| formula | space group | system | functional | remark | result |
|---|---|---|---|---|---|
| K₄NaLiB₂P₄ | Cm, no. 8 | - | WC | - | E_form -0.39 eV/atom |
| Zr₄TiC₂Se | P-6m2, no. 187 | - | r2SCAN+rVV10 | - | N(E) within ~0.2 eV of EF 0.437 states/eV per atom |
| CaY₃Zn₈ | R3m, no. 160 | with the lattice vectors of CaY₃Al₈ | DFT (PBEsol) | doubtful: the average over energy may be far from the value at the Fermi level itself, and can even change the other way | N(E) within ~0.4 eV of EF 0.644 states/eV per atom |
| Rh₄CuAl₃ | R-3m, no. 166 | - | DFT (r2SCAN) | - | E_form -0.93 eV/atom |
| HfZrV₄Mo₂C₆ | Pm, no. 6 | with the lattice vectors of HfZrTa₄Mo₂C₆ | DFT (r2SCAN) | - | N(E) within ~0.4 eV of EF 0.617 states/eV per atom |
| RbScGaF₇ | Amm2, no. 38 | - | DD-r2SCANH | - | calculated band-gap energy 10.28 eV |
| Ca4SbBr5 | C2/m | +3% uniaxial strain along [010] | hybrid DFT (HSE06) | - | calculated lowest direct bandgap 2.420 eV; hole effective mass (harmonic mean over directions) 0.621 m₀; ΔE vs. the undeformed cell 3.731 meV/atom; uniaxial stress (tension positive) 1.150 GPa |
| RuCu5Pd3 | Imm2 | - | PBEsol+DMFT | - | largest long-lived d-shell local moment in the paramagnetic state 0.878 Bohr magnetons; largest unscreened (instantaneous) d-shell local moment 1.686 Bohr magnetons; quasiparticle mass enhancement 1/Z 1.485 |